crystal & symmetry & system & theory & remark & result & lab value \\
\hline
Na$_2$CdBr$_4$ & No. 65 & - & PET-OMAD-S (machine-learned potential) & - & shear modulus (VRH average) 7.82 GPa; Young's modulus (Voigt–Reuss–Hill average) 19.82 GPa; isotropic Poisson ratio (VRH) 0.267; longitudinal wave velocity of the polycrystalline aggregate 2.516 km/s; S-wave velocity of the polycrystalline material 1.419 km/s; Debye temperature from elastic wave velocities 152.7 K & - \\
Ba3Mg6Pt3Ag2Au & Fmm2 & - & MACE-MPA-0 (machine-learned potential) & - & mean atomic volume 24.9 Å³ per atom & - \\
Mg2C3 & C2/m & (100) surface, 9.3 Å film & hybrid DFT (HSE06) & - & calculated direct gap E$_g$,dir 1.796 eV & - \\
YRhZnCd3 & R3m & - & PET-OMat-S (machine-learned potential) & - & mean atomic volume 19.7 Å³ per atom & - \\
InCl3 & C2/m & - & HSE06+D3 & - & average distance from In to its 6 nearest neighbors 2.529 angstrom & - \\
H4AlInCl10 & P1 & - & rev-vdW-DF2 & doubtful & hole effective mass (harmonic mean over directions) 2.279 m₀ & - \\
Ti$_2$MoCo$_3$Si$_3$ & No. 38 & - & DFT (r2SCAN) & - & mean atomic volume 12.6 Å³ per atom & - \\
Ca$_4$BiSb$_3$O$_{14}$ & No. 12 & - & SevenNet-0 (machine-learned potential) & - & shear modulus (VRH average) 71.72 GPa; Young's modulus (Voigt–Reuss–Hill average) 180.9 GPa; maximum zone-centre phonon frequency ω$_{max}$ of the modelled cell 741.4 cm-1; E$_{mix}$ (ref. Ca$_2$Bi$_2$O$_7$ and Ca$_2$Sb$_2$O$_7$, both Imma) 13.75 meV/atom; isotropic Poisson ratio (VRH) 0.261; longitudinal wave velocity of the polycrystalline aggregate 6.454 km/s & - \\
Sc$_4$PtAu$_2$Zn(11-20) & No. 166 & 7.0 Å thick & hybrid DFT (HSE06) & - & calculated E$_g$ 0.00 eV & - \\
LaAl$_3$S$_6$ & No. 146 & - & DFT-PBEsol & - & bulk modulus B$_0$ 75 GPa & - \\
Ge2Sb2Se5 & P-3m1 & - & DFT (LDA) & doubtful: it includes the strain energy of another functional's geometry & E$_f$ -0.24 eV atom⁻¹ & - \\
UMnO$_4$ & No. 74 & - & AM05+U & - & maximum spin magnetic moment on a single atom 4.464 μB & - \\
Rb$_2$AgFeF$_6$ & No. 225 & - & mBEEF & not the ground state & maximum spin magnetic moment on a single atom 4.242 μB & - \\
tungsten tetrachloride (WCl$_4$) & No. 12 & - & B3LYP & - & calculated highest occupied to lowest unoccupied eigenvalue gap 1.536 eV & - \\
Y$_2$CuGeBi & No. 194 & neutral $\mathrm{V_{Cu}}$, 30-atom host supercell, chemical potentials taken from the elemental phases & DFT-PBEsol & - & formation energy 0.95 eV & - \\
Al$_3$SbAs$_2$ & No. 63 & - & OFR2 & - & mean atomic volume 19.7 Å³ per atom & - \\
CsAg$_3$Se$_2$ & No. 12 & $\mathrm{Cd_{Ag}}$ (next to 6 Ag and 3 Se), site fraction 1/18 & optB86b-vdW & - & calculated highest occupied to lowest unoccupied eigenvalue gap 0.000 eV & - \\
Mg$_8$Au$_3$Sn$_2$(0 1 0) & No. 65 & 13.7 Å thick & PET-MAD-S 1.6 (machine-learned potential) & - & surface energy σ 0.79 J/m2 & - \\
Rb$_5$H$_3$Cl$_2$(0 1 0) & No. 12 & 6.5 Å thick & hybrid DFT (HSE06) & doubtful: the cells may differ in a second way, such as a distortion that only some of them made, so their differences needn't come from the stated change & calculated direct gap E$_g$,dir 3.414 eV & - \\
Au$_2$In$_6$Sn & No. 164 & - & DFT (r2SCAN) & - & lattice parameter a 4.674 angstrom; c 12.24 angstrom; mass density 8.612 g/cm³; mean nearest-neighbour (NN) spacing 2.861 angstrom; shortest interatomic distance 2.830 angstrom & - \\
PtIn$_2$ & No. 225 & - & DFT (r2SCAN) & - & lattice parameter a 6.411 angstrom & a = 6.36 Å (CaF2 type) \\
Zr$_2$CrWTa$_4$C$_8$ & No. 2 & - & r2SCAN+rVV10 & doubtful: it includes the strain energy of another functional's geometry & E$_{mix}$ (ref. ZrCrTa$_2$C$_4$ and ZrWTa$_2$C$_4$, both C2/m) -4.381 meV/atom & - \\
W$_2$Mo(1 0 1) & No. 139 & 11.9 Å thick & HSE03 & - & electron work function 4.05 eV & - \\
CaZrTi$_2$O$_7$ & No. 5 & - & DFT (LDA) & - & calculated maximum gap around the Fermi energy 3.671 eV; calculated highest occupied to lowest unoccupied eigenvalue gap 3.671 eV & - \\